First-principles data

[scalar-relativistic CCSD(T)] single gas-phase pair of neutral Ne and Xe atoms, lowest-lying state found, measured from the free-atom dissociation limit (remark: the same calculation in r2SCAN missed its lab check on noble gases' repulsion below 80 eV): interatomic potential at 0.6 Å = 614.8 eV, interatomic potential at 0.7 Å = 384.9 eV, interatomic potential at 0.8 Å = 242.7 eV, interatomic potential at 0.9 Å = 151.6 eV, interatomic potential at 1 Å = 96.04 eV, interatomic potential at 1.1 Å = 62.64 eV
[PBE0-D3(BJ)//ωB97X-D3(BJ)] gas-phase dissociation Si(nBu)Cl3 → SiCl3 + nBu (remark: not checked against measurements): BDE at 0 K = 3.74 eV
[rev-vdW-DF2] bare Au(111), ordered monolayer of the phosphonic acid C18H39O3P (R-PO(OH)2 → RPO3H* + ½ H2, R = octadecyl), 3.92 molecules per nm², 2 per cell (remark: this kind of calculation missed its lab check; without the herringbone reconstruction): molecular layer thickness, taken as the vertical distance from the uncoated surface's top atom to the layer's top atom, H not counted = 18.9 Å
[PW6B95-D3(BJ)//ωB97X-D3(BJ)] bimolecular gas-phase exchange MoF6 + Al(CH3)2Cl → MoClF5 + Al(CH3)2F (remark: not checked against measurements): reaction enthalpy ΔHr (298 K) = 0.1 kJ/mol
[rev-vdW-DF2] CCHCH2CHCCH2CH2CHO + O → CCHCH2CCCH2CH2CHO + OH reaction with all species adsorbed on Ru(0001): stretched C-H bond length in the TS geometry (bond breaking) = 1.40 Å, H-O bond length in the transition state (forming bond) = 1.32 Å, abs(ν_imag) at the TS, rigid slab = 1376 cm^-1, total net Bader charge of the adsorbed species in the TS geometry = -2.04 e, zero-point energy correction to the forward activation energy = -0.07 eV
[CCSD(T)//PBE0-D3(BJ)] the gas-phase reaction SiCl2(AsH3) → SiCl2 + AsH3 (remark: not checked against measurements): BDE at 298 K = 14.4 kJ/mol
[r²SCAN] diamond cubic Si, pair made of carbon on a lattice site and interstitial nitrogen, charge -1, Cs symmetry, atom: the defect's N, with 2 Si as neighbours: largest principal self-force constant with all other atoms frozen = 67.1 eV/Å², second-largest eigenvalue of the single-atom Hessian (all other atoms frozen) = 5.61 eV/Å², on-site force constant along the softest direction (all other atoms fixed) = 0.82 eV/Å²
[r²SCAN] underdense amorphous InGaZnO4 of density 5.24 g/cm³, Zn atom (bonded to 4 O at 1.90 to 2.28 Å), no defects, quench #7 (remark: such values missed their lab check; a learned potential made the glass): ⁶⁷Zn C_Q = 29.4 MHz, asymmetry parameter η of the electric field gradient tensor = 0.47
[optB88-vdW//PBE0-D3(BJ)] gas-phase reaction ZrF3 → ZrF2 + F (remark: not checked against measurements; a ground state's spin is unsure): heat of reaction, ΔH, at 298 K = 692.6 kJ/mol
[CCSD(T) with measured sublimation enthalpies] reaction MoOCl4(g) + 2 SiH(CH3)3(g) → Mo(s) + 2 SiCl2(g) + CO(g) + 5/2 H2(g) + 5 CH3(g): heat of reaction at 298 K (ΔH) = 11.60 eV
[TASK] N on Si's site near the interface of SiO2 on Si(001), located in Si, interface 1 at a distance of 2.8 Å (remark: one site in one model; includes a wider rearrangement of the stack; the same calculation in HSE06 missed its lab check): E(0/-1) − EV, with EV of Si = 0.29 eV
[RPBE ΔSCF on r2SCAN+rVV10 geometries] adsorbate-free Pd(111), Cl atom (in ClMoO2; bonded to Mo, and to Pd of the surface) of the adsorbed product of the step MoO2Cl2 → MoO2Cl* + Cl*, surface coverage 0.95 nm⁻² (remark: not checked against measurements; the product may have lower forms): Cl 2p3/2 binding energy shift relative to Cl bonded to Mo in gas-phase MoO2Cl2 (work function of the adsorbate-free surface added) = -2.88 eV
[optB88-vdW//r2SCAN+rVV10] amorphous SiO2 with 4.1×10¹⁴ OH/cm², reaction O-H* + Ru(cymene)(chd) → O-Ru(chd)(cymene·H)* (Ru(cymene)(chd) = (1,3-cyclohexadiene)(p-cymene)ruthenium), lateral cell area: 1.45 nm² (remark: not checked against measurements; one patch of a glass that a learned potential made; the reference surface relaxed to a lower form; the slab has a lower form): E(adsorbed products) − E(separated reactants), with the surface annealed = -1.27 eV
[ωB97M-V//ωB97X-D3(BJ)] gas-phase dissociation SiCpCl2⁻ → SiCl2⁻ + Cp (remark: not checked against measurements): ΔE_diss(0 K) = 2.77 eV
[r²SCAN] amorphous Ga-Zn oxide (Ga:Zn = 1:1), Zn atom (neighbours O at 1.85, 1.95 and 1.96 Å; nearest metal Ga at 3.01 Å; 2.14 Å from the defect) at an O vacancy (charge +1; the missing O was bonded to 1 Ga and 2 Zn; nearest metals Ga at 1.7 Å, Zn at 2.0 Å, Zn at 2.1 Å, Zn at 2.9 Å and Zn at 3.8 Å) (remark: a learned potential made the glass; this form is never the stable one in HSE06): s-orbital spin population in the atom's PAW sphere = 0.000 electrons, p-projected spin density integrated over the atomic PAW sphere = 0.010 electrons, on-site d spin population (PAW sphere) = 0.015 electrons
[binary-encounter-Bethe (BEB) theory on Hartree-Fock orbitals with an ωB97M-V threshold] gaseous Sn(NH2), name: amidotin (remark: not checked against measurements): peak value of the total electron ionisation cross-section Q_ion = 7.54 Å², electron energy at the ionization cross section maximum = 54 eV
[rev-vdW-DF2] the reaction cyclo[C(CH)CHCHCHCH]* + O* → cyclo[C(C)CHCHCHCH]* + OH* on Ir(211): stretched C-H bond length in the TS geometry (bond breaking) = 1.45 Å, H-O bond length in the transition state (forming bond) = 1.22 Å, abs(ν_imag) at the TS, rigid slab = 1525 cm^-1, total net Bader charge of the adsorbed species in the TS geometry = -0.97 e, zero-point energy correction to the forward activation energy = -0.17 eV
[GGA-PBEsol] Zr-alloyed SrTiO3 perovskite with 1 Zr on the Ti sublattice per 4 formula units, (001) epilayer lattice-locked to SrRuO3, P1 symmetry, pseudocubic axes ordered a ≤ b, one domain, strain held constant at 0 K (remark: the same calculation in r2SCAN+rVV10 missed its lab check; functionals give different space groups; for one orientation of the dopants; the cell is polar, so this may be a frozen ferroelectric's response; r2SCAN+rVV10 missed a lab check of how strain shifts anatase's soft mode; omits the quantum motion that keeps real SrTiO3 non-polar): change in out-of-plane polarization from 0 to 1 MV/cm, for the softer sign of the field = 4.06 μC/cm2, energy-storage density W at 1 MV/cm normal to the film in the softer sense = 2.07 J/cm³
[HSE06 on r2SCAN geometries] amorphous mixed oxide of indium, gallium and zinc in the atomic proportions 2:2:1, Zn atom (neighbours O at 1.94, 1.97, 1.98 and 2.00 Å; nearest metal Zn at 2.94 Å; 2.9 Å from the defect) at interstitial H (charge 0; as H on metal; nearest metals Zn at 2.0 Å, Zn at 2.1 Å, Ga at 2.8 Å, Zn at 2.9 Å and Ga at 3.0 Å) (remark: a learned potential made the glass; the isotropic part lacks core polarization; this form is never the stable one in HSE06): isotropic ⁶⁷Zn hyperfine coupling constant = -3.9 MHz, ⁶⁷Zn hyperfine coupling Axx (smallest-magnitude principal value) = -3.8 MHz, principal ⁶⁷Zn hyperfine coupling constant of intermediate magnitude = -4.0 MHz, principal ⁶⁷Zn HFCC (largest in magnitude) = -4.0 MHz
[HSE06-D3(BJ)//r2SCAN+rVV10] ZnCl2 bulk (space group Pna21), etch reaction ZnCl2(s) + CH4(g) → ZnCl(CH3)(g) + HCl(g) (remark: only r2SCAN+rVV10 has a lab check's verdict): overall ΔE per removed atom = 2.98 eV
[ωB97X-D3(BJ)] the product complex of the gas-phase abstraction WOF4 + H → WOF3 + HF, doublet: scissile W–F bond distance = 2.27 Å, W–F Mayer BO (bond cleaved in the reaction) = 0.26, H–F separation for the bond created by the reaction = 0.95 Å, Mayer bond order of the new H–F bond made by the reaction = 0.89
[r2SCAN+rVV10] 4-layer stack of H-MoTe2 in AbA CaC AcA CbC stacking, stacking sequence read from the bottom up, capital letters denote anions (remark: not checked against measurements): per-interface interlayer cohesive energy = 21.95 meV Å⁻², electrostatic potential step Δφ across the slab (vacuum above minus below) = 0.0 mV, 2D sheet polarization normal to the plane (positive toward the top) = 0.000 pC/m
[PBEsol ΔSCF on r2SCAN+rVV10 geometries] amorphous HfO2 with 6.7 OH per nm², C atom (bonded to 3 F and C; C-F 1.33 to 1.38 Å, C-C 1.51 Å) of intact adsorbed hexafluoroacetylacetone (enol), coverage 0.84 per nm² (remark: not checked against measurements; one small patch, and a learned potential made the glass; at best metastable, as a reacted form is lower; a bond of the surface opens; less sure, as electrons probably drifted into a level that the hole pulls down): C 1s core-level shift (CLS) referenced to C in gas-phase hfacH bound to 3 F and C with bond lengths to heavy atoms of 1.32, 1.34, 1.35 and 1.54 Å = -1.33 eV
[GGA-PBEsol] Sr-doped polar orthorhombic ZrO2 (Pca2₁) with Sr on 3.12% of cation sites and charge-compensating vacancies on 1.56% of O sites, ε_biax = +1%, (111) film, one Zr31SrO63 SQS, monodomain, axes: 1 long, 3 along P (P = 0 in fluorite) (remark: not checked against measurements): C11 = 319 GPa, C22 = 347 GPa, C33 = 347 GPa, C23 = 115 GPa, C13 = 99 GPa, C12 = 125 GPa